Calculated properties

formula & symmetry & case & theory & remark & result \\
\hline
double perovskite Ba2MgWO6 & Fm-3m & Ba vacancy & r2SCAN with HSE06 band edges & further charges may be stable & trap level E_t − E_v (-1/+2) 0.71 eV; trap depth E_c − E_t (-1/+2) 3.60 eV; trap level E_t − E_v (-2/-1) 1.07 eV; trap depth E_c − E_t (-2/-1) 3.25 eV \\
BaAg2SnSe4 & I222 & Ba on Sn's site & r2SCAN+rVV10 with HSE06 band edges & further charges may be stable & trap level E_t − E_v (-1/0) 0.03 eV; trap depth E_c − E_t (-1/0) 0.83 eV; trap level E_t − E_v (-2/-1) 0.13 eV; trap depth E_c − E_t (-2/-1) 0.74 eV \\